1. amorphous InGaZnO4 (a-InGaZnO4), Zn atom (bonded to 4 O; 3.82 Å from the defect) at interstitial H (charge -1; as a hydroxyl; nearest metals Zn at 2.3 Å, Zn at 2.5 Å, Ga at 2.6 Å, Zn at 2.6 Å and Ga at 2.7 Å): r²SCAN (remark: not checked against measurements; a learned potential made the glass; metals trap two of the electrons, and in HSE06 such forms are almost never as stable as charge +1; without the cell's charged background, about 0.2 eV higher per unit of positive charge; with the core hole its sign may differ) Zn 1s BE shift (initial state only) vs. mean Zn BE of the defect-free film -0.15 eV, initial-state Zn 1s core-level binding energy shift relative to the same atom in the defect-free structure -0.16 eV